{"compound": "1T-platinum ditelluride", "system": "Sn_Te, 1 out of 18", "method": "optB88-vdW", "density of states within about 0.4 eV of the Fermi level [states/eV per atom]": 0.361}